DFT results

r²SCAN on r²SCAN+rVV10 geometries run on amorphous HfSiO4, reaction Hf-O + CH3OH → Hf-OCH3 + H-O of one molecule with one Hf-O bond, at one 2.02 Å bond picked as typical, with the attacked Hf bonded to 6 O, and the leaving O to 3 Hf at angles of 113° and 147° to the bond (remark: the same calculation in r2SCAN+rVV10 missed its lab check on reaction energies; a learned potential made the glass; other bonds change too; the search is unsure in glasses with a metal; the attacked bond doesn't fully break) finished: reaction energy (from the free gas and the empty glass, negative if favourable) = 0.94 eV
rev-vdW-DF2//r²SCAN+rVV10 run on fluorinated wurtzite ZnO(0001), with 5.6 bridging F per nm², etch step *ZnF + *O + HF(g) + HF(g) → *ZnF-F + *O-H + HF(g), where F is shared with Zn and Zn (HF splitting its H-F bond over ZnF and O, with a second HF as the proton's relay), at a site with one O that starts bonded to Zn at 1.95, Zn at 2.01, Zn at 2.04 and Zn at 2.05 Å, 1.08 nm² cell (remark: not checked against measurements; the polar slab has an unscreened field) finished: reaction energy (from the separated reactants to the separated products) = -0.68 eV
rev-vdW-DF2 run on surface reaction of adsorbed AlH(CH₃)₂I with adsorbed Cu, giving adsorbed Al(CH₃)₂I and CuH, on the mixed Al/Cu-terminated (001) face of η2-CuAl with axes ordered b < c < a (remark: this method puts whole depositions too far uphill) finished: reaction energy (each species adsorbed separately) = -0.57 eV
rev-vdW-DF2 run on reaction Cu(CH3CH(CH2)CH3)* + H* → Cu* + CH3CH(CH3)CH3* on Al/Cu-terminated θ-CuAl2(101) (remark: this method puts whole depositions too far uphill; a bond is so stretched that an adsorbate may be little more than its pieces) finished: reaction energy (each species adsorbed separately) = -0.48 eV
RPBE//rev-vdW-DF2 run on reaction Zr(CH3CH(CH2)CH3)Cl3* + H* → ZrCl3* + CH3CH(CH3)CH3* on Al-terminated D023-ZrAl3(110) (remark: this method puts whole depositions too far uphill) finished: reaction energy (each species adsorbed separately) = -0.33 eV
ωB97M-V//r²SCAN+rVV10 run on otherwise H-covered diamond(110), reaction Cl* + H* → HCl(g) (recombinative desorption) at two bonded surface atoms (C-Cl and C-H), 1.07 nm² cell (remark: not checked against measurements) finished: reaction energy (to the separated products) = 2.71 eV, reaction energy (to the adsorbed products, before desorption) = 2.51 eV, desorption energy of the gaseous product = 0.20 eV
rev-vdW-DF2 run on BCl* + * → B* + Cl* on Rh(100), with * a surface site (remark: not checked against measurements) finished: reaction energy (each species adsorbed separately) = -0.71 eV
optB88-vdW//rev-vdW-DF2 run on surface reaction Hf(NH₃)I₄_ads → Hf(NH₃)I₃_ads + I_ads on HfN(100), Hf/N termination (remark: this method puts whole depositions too far uphill) finished: reaction energy (each species adsorbed separately) = 0.35 eV
rev-vdW-DF2 on r²SCAN+rVV10 geometries run on a-SiOCN containing 11 at.% H (Si₄₀O₄₀N₁₈C₁₀H₁₄ cell), reaction Si-O + CH3OH → Si-OCH3 + H-O of one molecule with one Si-O bond, for one 1.63 Å Si–O bond chosen for its low-energy transition state, attacked Si coordinated by 4 O, leaving O by 2 Si, Si–O–Si angle 156° (remark: the same calculation in r2SCAN+rVV10 missed its lab check on reaction energies; the glass is a bond-switching model) finished: reaction energy (from the free gas and the empty glass, negative if favourable) = -0.71 eV
RPBE//rev-vdW-DF2 run on the reaction MoF5* + H* → MoF4* + HF* on Si-terminated Mo5Si3(110) (remark: this method puts whole depositions too far uphill) finished: reaction energy (each species adsorbed separately) = 0.95 eV
r²SCAN+rVV10//rev-vdW-DF2 run on *BF₃ → *BF₂ + *F over Pt(111) (remark: not checked against measurements) finished: reaction energy (each species adsorbed separately) = 1.15 eV
RPBE//rev-vdW-DF2 run on cyclo[CH(SiI₃)CHCHCHCH](ads) → cyclo[CH(SiI₂)CHCHCHCH](ads) + I(ads) on Si-terminated ZrSi₂(021), axes ordered c < a < b (remark: not checked against measurements) finished: reaction energy (each species adsorbed separately) = -0.55 eV